Simulation summary

[RPBE//rev-vdW-DF2] dissociation step *Ti(HCl)NCl2 → *TiNCl2 + *HCl on the (100) facet of TiN terminated by both N and Ti (remark: a bond is so stretched that an adsorbate may be little more than its pieces; freeing the products takes more than this barrier; a reactant or product has no intact minimum; the top lies below the separated reactants or products): activation barrier relative to the adsorbed reactant = -0.05 eV
[optB88-vdW//rev-vdW-DF2] reaction cyclo[C(CH2CH3)CH2CHCHCHCH]* → PhEt* + H* on Mo(110), PhEt: ethylbenzene (remark: the same calculation in rev-vdW-DF2 missed its lab check): activation barrier relative to the adsorbed reactant = 0.10 eV
[rev-vdW-DF2] loss of the cyclo-CH2CHCHCHCHCH ligand from Ru(cyclo-CH2CHCHCHCHCH)(C6H6)* to the Ru(10-11) surface, leaving Ru(C6H6)* (remark: this method missed its lab check): activation barrier relative to the adsorbed reactant = 0.26 eV
[r²SCAN+rVV10//rev-vdW-DF2] the reaction Pt(CH3)(cod)* → Pt(cod)* + CH3* on Si-terminated PtSi(011) (axes b < a < c), cod: 1,5-cyclooctadiene (remark: the same calculation in rev-vdW-DF2 missed its lab check): activation barrier relative to the adsorbed reactant = 0.34 eV
[optB88-vdW//rev-vdW-DF2] decomposition of surface-bound HCOOH to surface-bound COOH and hydrogen adatom on Co(0001) (remark: the same calculation in rev-vdW-DF2 missed its lab check; the barrier may be far too high, as the path may not begin at the reactant's lowest pose): activation barrier relative to the adsorbed reactant = 0.48 eV, TS energy vs. gas-phase reactant = -0.21 eV
[rev-vdW-DF2] reaction Ir(MeCp)(chd)* → Ir(cyclo[C(CH2)CHCHCHCH])(chd)* + H* on Ir(111) precovered with 1.2 (MeCp) per nm², 1.61 nm² cell, chd: 1,3-cyclohexadiene (remark: this method missed its lab check on clean surfaces' barriers): activation barrier relative to the adsorbed reactant = 0.72 eV
[optB88-vdW//rev-vdW-DF2] the reaction Si2H6* → 2 SiH3* on Si-terminated CoSi2(111) precovered with 3.6 CO per nm², 1.12 nm² cell (remark: the same calculation in rev-vdW-DF2 missed its lab check on clean surfaces' barriers): activation barrier relative to the adsorbed reactant = 1.27 eV, reverse activation energy relative to the separately adsorbed products = 1.93 eV, TS energy vs. gas-phase reactant = 0.76 eV, ΔETS relative to the clean surface (gas-phase reference for both) = 0.32 eV
[rev-vdW-DF2] formation of SiCl3* and H* from SiHCl3* on the Ni/Si-terminated NiSi(111) slab at an initial coverage of 2.6 Si* per nm², 1.16 nm² cell (remark: this method missed its lab check on clean surfaces' barriers): activation barrier relative to the adsorbed reactant = 0.44 eV, TS energy vs. gas-phase reactant = 0.03 eV, ΔETS relative to the clean surface (gas-phase reference for both) = 0.14 eV
[rev-vdW-DF2] the reaction CH2CHCH2* → CH2CHCH* + H* on Si-terminated IrSi(011) (axes b < a < c) (remark: this method missed its lab check): activation barrier relative to the adsorbed reactant = 1.11 eV
[rev-vdW-DF2] reaction RhCp(CO)2* → Rh(CO)2* + (Cp)* on Rh(111) precovered with 1.9 (Cp) per nm², 1.57 nm² cell (remark: this method missed its lab check on clean surfaces' barriers; DFT didn't follow the whole path): activation barrier relative to the adsorbed reactant = 0.90 eV, TS energy vs. gas-phase reactant = -2.26 eV
[optB88-vdW//rev-vdW-DF2] fragmentation of surface-bound Mo(CO)6 into surface-bound Mo(CO)5 and CO on the silicon-terminated (10-11) face of MoSi2 in its hexagonal form (remark: the same calculation in rev-vdW-DF2 missed its lab check): activation barrier relative to the adsorbed reactant = 0.97 eV, TS energy vs. gas-phase reactant = 0.42 eV
[optB88-vdW//rev-vdW-DF2] reaction Si2H6* → 2 SiH3* on Si-terminated C54-TiSi2(111) precovered with 4.4 CH3CH(CH3)O per nm², 1.36 nm² cell (remark: the same calculation in rev-vdW-DF2 missed its lab check on clean surfaces' barriers; the surface itself rearranges; the layer rearranges into a lower form than its reference; an adsorbed state may be short-lived; the layer has a lower arrangement that the search missed; counts from the reactant's rearranged layer; the top may be too high, as its layer is in a higher form than the reactant's; the search may have missed a lower arrangement of the layer; only an estimate, as no saddle converged): activation barrier relative to the adsorbed reactant = 1.65 eV
[optB88-vdW//rev-vdW-DF2] surface dissociation step CH3C(N)NCH(CH2)CH2* + * → CH3C(N)NCH(CH)CH2* + H* on Al/Co-terminated CoAl(110) (remark: the same calculation in rev-vdW-DF2 missed its lab check): activation barrier relative to the adsorbed reactant = 0.52 eV
[RPBE//rev-vdW-DF2] surface decomposition of WF5* to WF4* + F* on the Si termination of tetragonal-phase WSi2(112) (remark: further bonds break past the saddle): activation barrier relative to the adsorbed reactant = 0.11 eV
[RPBE//rev-vdW-DF2] reaction Al(C2H5)(acac)* → Al(acac)* + C2H5* on Al/Ir-terminated IrAl(110), acac: acetylacetonate (remark: the top lies below the separated reactants or products): activation barrier relative to the adsorbed reactant = -0.08 eV
[optB88-vdW//rev-vdW-DF2] reaction Al(CH3CH(CH2)CH3)(iPr-amd)* → Al(CH3CH(CH2)CH3)* + iPr-amd* on Al-terminated θ-CuAl2(001), iPr-amd: N,N'-diisopropylacetamidinate (remark: the same calculation in rev-vdW-DF2 missed its lab check; the saddle has no imaginary mode on a rigid slab; DFT didn't follow the whole path): activation barrier relative to the adsorbed reactant = 1.16 eV
[optB88-vdW//rev-vdW-DF2] breakdown of CNH2 already adsorbed on Si-terminated NbSi2(10-12) into NH2* and adsorbed C (remark: the same calculation in rev-vdW-DF2 missed its lab check; the surface itself rearranges): activation barrier relative to the adsorbed reactant = 1.09 eV
[RPBE//rev-vdW-DF2] breakdown of adsorbed Al(N(CH3)2)2F into surface-bound Al(N(CH3)2)F and N(CH3)2 fragments on the aluminum-terminated (110) face of Al3Ti: activation barrier relative to the adsorbed reactant = 0.90 eV, TS energy vs. gas-phase reactant = -0.52 eV
[optB88-vdW//rev-vdW-DF2] decomposition of surface-bound SiF2(CH3)2 to surface-bound SiF(CH3)2 and fluorine adatom on W(110) (remark: the same calculation in rev-vdW-DF2 missed its lab check; DFT didn't follow the whole path): activation barrier relative to the adsorbed reactant = 0.37 eV, TS energy vs. gas-phase reactant = -0.16 eV
[rev-vdW-DF2] the reaction CH3C(CH2)CH3* → CH3C(CH2)CH2* + H* on Al-terminated RuAl(100) precovered with 1.9 tmm per nm², 1.07 nm² cell, tmm: trimethylenemethane (remark: this method missed its lab check on clean surfaces' barriers): activation barrier relative to the adsorbed reactant = 1.00 eV, reverse activation energy relative to the separately adsorbed products = 1.32 eV, ΔETS relative to the clean surface (gas-phase reference for both) = 0.03 eV
[RPBE//rev-vdW-DF2] the reaction Mo(N(CH3)2)(NH)* → Mo(N(CH3)2)N* + H* on Mo/N-terminated β-Mo2N(001): activation barrier relative to the adsorbed reactant = 1.22 eV